CaZrRh2In10 [Pmmm], uniaxial strain ∥ [001]: -2.4% by PBE -> longest distance from Rh to its first shell of neighbours 2.789 Å, mean transverse strain 0.705 %